DFT results

ordered Mg₀.₇₅Zn₀.₂₅O in Cmmm, at 2 GPa; PET-MAD-S 1.6 (machine-learned potential); mean κ_lat (T = 300 K) 19.22 W/m·K; direction-averaged lattice contribution to the thermal conductivity at 300 K with every element isotopically pure 20.14 W/m·K
ordered Cd₀.₇₅Hg₀.₂₅S in P3m1; PET-OMAD-S (machine-learned potential); mean κ_lat (T = 300 K) 3.218 W/m·K; κ_L (⊥ c, 300 K) 3.665 W/m·K; c-axis κ_lat at 300 K 2.322 W/m·K; direction-averaged lattice contribution to the thermal conductivity at 300 K with every element isotopically pure 3.293 W/m·K
zincblende Sn₀.₅Ge₀.₅; PET-MAD-S 1.6 (machine-learned potential); mean κ_lat (T = 300 K) 22.64 W/m·K; direction-averaged lattice contribution to the thermal conductivity at 300 K with every element isotopically pure 24.31 W/m·K
GeSi2 in I41/amd; PET-MAD-S 1.6 (machine-learned potential); mean κ_lat (T = 300 K) 66.15 W/m·K; κ_L (⊥ c, 300 K) 77.00 W/m·K; c-axis κ_lat at 300 K 44.45 W/m·K; direction-averaged lattice contribution to the thermal conductivity at 300 K with every element isotopically pure 77.27 W/m·K